DFT results

Within DFT-r2SCAN, antimony incorporated on the silicon sublattice (Sb_{Si}) in beta-Si3N4 (space group P63/m) (net spin 1 μB at charge 0 and 0 μB at charge -1, in a metastable form at charge 0) (remark: it has rearranged away from the named sites; one charge is never the lowest (negative U); from an extrapolated curve; such barriers missed their lab check, and real ones can be far lower) is found to have a classical thermal barrier for hole capture from the 1D configuration-coordinate model, starting charge state -1 of 0.08 eV.
Within HISS, S on O's site in alpha-Al2O3 (space group R-3c) (net spin 1 μB at charge +3 and 0 μB at charge +2, in a metastable form at charge +3) (remark: one charge is never the lowest (negative U); such barriers missed their lab check, and real ones can be far lower) is found to have a classical thermal barrier for hole capture from the 1D configuration-coordinate model, starting charge state +2 of 0.08 eV and a Marcus barrier height for hole trapping at the defect with charge +2 of 0.11 eV.
Within DFT-r2SCAN, Sn on Hf's site next to a vacancy of O in monoclinic HfO2 (space group P21/c) (on the O site with 3 Hf neighbours at a mean 2.08 Å, net spin 0 μB at charge +2 and 1 μB at charge +1, in a metastable form at charge +2) (remark: one charge is never the lowest (negative U); the host also self-traps holes; such barriers missed their lab check, and real ones can be far lower) is found to have a classical thermal barrier for hole capture from the 1D configuration-coordinate model, starting charge state +1 of 0.22 eV and a Marcus barrier height for hole trapping at the defect with charge +1 of 0.17 eV.
Rhenium incorporated on the gallium sublattice (Re_{Ga}) in InGaZnO4 (space group P2/m) (with its cations ordered, net spin 1 μB at charge +3 and 2 μB at charge +2) was studied in DD-r2SCAN (remark: from an extrapolated curve; such barriers missed their lab check, and real ones can be far lower), where its electron capture barrier Eb (classical, CCD, initial charge state q = +3) equals 0.49 eV and its classical thermal barrier for hole capture from the 1D configuration-coordinate model, starting charge state +2 equals 0.07 eV.
Within DFT-r2SCAN, a vacancy of Ga next to a vacancy of N in wurtzite GaN (space group P63mc) (net spin 0 μB at charge 0 and 1 μB at charge -1) (remark: a lower electronic state was found; the carrier changes its orbital on the way; from an extrapolated curve; such barriers missed their lab check, and real ones can be far lower) is found to have an electron capture barrier Eb (classical, CCD, initial charge state q = 0) of 0.05 eV.
Within HISS, the lithium-vacancy pair (Li_{i}–Vac_{Si}) in Si (net spin 3 μB at charge 0 and 2 μB at charge -1) (remark: the spin is unsure; from an extrapolated curve; such barriers missed their lab check, and real ones can be far lower) is found to have an electron capture barrier Eb (classical, CCD, initial charge state q = 0) of 0.08 eV and a classical thermal barrier for hole capture from the 1D configuration-coordinate model, starting charge state -1 of 1.25 eV.
Within DFT-r2SCAN, arsenic incorporated on the oxygen sublattice (As_{O}) in beta-Ga2O3 (space group C2/m) (on the O site with 3 Ga neighbours at a mean 1.91 Å, net spin 0 μB at charge +3 and 1 μB at charge +2, in a metastable form at charge +3) (remark: it has rearranged away from the named sites; one charge is never the lowest (negative U); from an extrapolated curve; such barriers missed their lab check, and real ones can be far lower) is found to have an electron capture barrier Eb (classical, CCD, initial charge state q = +3) of 0.02 eV and a Marcus barrier height for electron trapping at the defect with charge +3 of 0.01 eV.
Platinum incorporated on the hafnium sublattice (Pt_{Hf}) in ordered Hf0.5Zr0.5O2 (space group Pc) (net spin 1 μB at charge -5 and 0 μB at charge -6) was studied in DFT-r2SCAN (remark: it has rearranged away from the named sites; one charge is never the lowest (negative U); an unsure charge correction; the host also self-traps holes; from an extrapolated curve; such barriers missed their lab check, and real ones can be far lower), where its classical thermal barrier for hole capture from the 1D configuration-coordinate model, starting charge state -6 equals 2.37 eV.
An interstitial potassium atom (K_{i}) in alpha-quartz SiO2 (space group P3221) (net spin 0 μB at charge +1 and 1 μB at charge 0) was studied in HISS (remark: one charge is never the lowest (negative U); one vibration describes it poorly; from an extrapolated curve; such barriers missed their lab check, and real ones can be far lower), where its electron capture barrier Eb (classical, CCD, initial charge state q = +1) equals 0.81 eV, its Marcus barrier height for electron trapping at the defect with charge +1 equals 0.66 eV and its Marcus barrier height for hole trapping at the defect with charge 0 equals 1.44 eV.
Within DFT-r2SCAN, Ga on Si's site next to a vacancy of C in 4H-SiC (space group P63mc) (on the hexagonal site of Si and the quasi-cubic site of C, net spin 0 μB at charge +1 and 1 μB at charge 0) (remark: from an extrapolated curve; such barriers missed their lab check, and real ones can be far lower) is found to have an electron capture barrier Eb (classical, CCD, initial charge state q = +1) of 0.18 eV.
Within HISS, the vacancy-beryllium pair (Vac_{Al}–Be_{Al}) in AlN (net spin 1 μB at charge +1 and 0 μB at charge 0, in a metastable form at charge 0) (remark: the same atoms are lower as another defect; from an extrapolated curve; such barriers missed their lab check, and real ones can be far lower) is found to have a classical thermal barrier for hole capture from the 1D configuration-coordinate model, starting charge state 0 of 0.46 eV.
An interstitial fluorine atom (F_{i}) in monoclinic ZrO2 (space group P21/c) (net spin 2 μB at charge +1 and 1 μB at charge 0, in a metastable form at charge 0) was studied in HISS (remark: the same atoms are lower as another defect; from an extrapolated curve; such barriers missed their lab check, and real ones can be far lower), where its electron capture barrier Eb (classical, CCD, initial charge state q = +1) equals 1.57 eV and its Marcus barrier height for electron trapping at the defect with charge +1 equals 1.66 eV.